HSE06+D3(BJ) run on TaNi2Te3 [P21/m], sheet, 2 layers finished: work function = 4.81 eV
r²SCAN run on MnFe4Ni [Amm2], (010) surface, 8.5 Å film (remark: doubtful) finished: work function = 3.85 eV